{"formula": "tetragonal VS₂ (vanadium(IV) sulfide)", "sg": "I4̄m2", "case": "(001)-oriented surface", "xc": "DFT (r2SCAN)", "remark": "perhaps lowered by a distortion", "surface formation energy [J/m2]": 0.22}
{"formula": "tetragonal copper zinc aluminum sulfide CuZn₂AlS₄", "sg": "I4̄2m", "case": "(101)-oriented surface", "xc": "DFT (r2SCAN)", "surface formation energy [J/m2]": 0.64}
{"formula": "Hf9V11Si10", "sg": "Pmm2", "case": "(001) surface", "xc": "DFT (r2SCAN)", "surface formation energy [J/m2]": 2.40}
{"formula": "orthorhombic Gd₂Zr₂O₇ (gadolinium zirconate)", "sg": "Ama2", "case": "(011)-oriented surface", "xc": "DFT (r2SCAN)", "surface formation energy [J/m2]": 1.00}
{"formula": "orthorhombic K₂ZnH₄ (potassium tetrahydridozincate)", "sg": "Pnma", "case": "(010)-oriented surface", "xc": "DFT (r2SCAN)", "surface formation energy [J/m2]": 0.29}
{"formula": "orthorhombic silicon(IV) sulfide", "sg": "Ibam", "case": "(130)-oriented surface", "xc": "r²SCAN+rVV10", "surface formation energy [J/m2]": 0.13}
{"formula": "rhombohedral intermetallic La₂Ir", "sg": "R3̄m", "case": "(0001)-oriented surface", "xc": "DFT (r2SCAN)", "surface formation energy [J/m2]": 0.29}
{"formula": "cubic lithium nickel antimonide LiNiSb", "sg": "F4̄3m", "case": "(331)-oriented surface, no spin", "xc": "r²SCAN+rVV10", "surface formation energy [J/m2]": 1.14}
{"formula": "tetragonal B₄As₃P", "sg": "I4̄2m", "case": "(114)-oriented surface", "xc": "DFT (r2SCAN)", "remark": "may be polar", "surface formation energy [J/m2]": 1.95}
{"formula": "hexagonal yttrium aluminum nitride YAl₄N₅", "sg": "P6₃mc", "case": "(112̄1)-oriented surface", "xc": "DFT (r2SCAN)", "remark": "may be polar", "surface formation energy [J/m2]": 1.67}
{"formula": "trigonal Ca₁₇HgSb₆(BO₃)₆", "sg": "P31m", "case": "(101̄3)-oriented surface", "xc": "DFT (r2SCAN)", "surface formation energy [J/m2]": 0.89}
{"formula": "chalcopyrite zinc germanium diphosphide", "case": "(101)-oriented surface", "xc": "DFT (r2SCAN)", "surface formation energy [J/m2]": 0.94}
{"formula": "orthorhombic cerium nickel nitride Ce₄Ni₃N₇", "sg": "Immm", "case": "(001)-oriented surface, no spin", "xc": "r²SCAN+rVV10", "surface formation energy [J/m2]": 1.54}
{"formula": "tetragonal Cu₃VO₄ (copper(I) orthovanadate)", "sg": "I4̄2m", "case": "(110)-oriented surface", "xc": "r²SCAN+rVV10", "remark": "perhaps lowered by a distortion", "surface formation energy [J/m2]": 0.69}
{"formula": "rhombohedral indium tungsten nitride In₂WN₄", "sg": "R3̄", "case": "(112̄0)-oriented surface", "xc": "DFT (r2SCAN)", "surface formation energy [J/m2]": 1.30}
{"formula": "monoclinic lanthanum nickel nitride LaNiN₃", "sg": "C2/m", "case": "(401̄)-oriented surface, no spin", "xc": "DFT (r2SCAN)", "surface formation energy [J/m2]": 0.46}